Calculated properties

When AlCo6Ni (P4/mmm) is calculated with PBEsol, the magnetic moment is 1.13 μB per atom. When SmRbO2 (R-3m) (uniaxial [0001] strain of +1.5%) is calculated with vdW-DF2, the magnetic moment is 1.25 μB per atom. When Fe3CoMn2 (Cmmm) is calculated with PBEsol+SOC, the magnetic moment is 0.14 μB per atom. When Cu2Ni3Ru (P3m1) is calculated with GAM, the magnetic moment is 0.37 μB per atom.